Simulation summary

Q: What does DFT-HSE06 give for Zn on Al's site next to Zn on Al's site in α-Al2O3 [R-3c] (charge 0, spin 1, about Ci symmetry, nucleus: O with 3 Al at 1.85 to 1.93 Å and 1 Zn at 2.10 Å, 2.51 Å from the atom with the most spin, mean of 2 alike) (remark: HSE06, which gave the structure, may spread the hole too far)?
A: The net p spin on the atom (in its PAW sphere) is 0.063 electrons.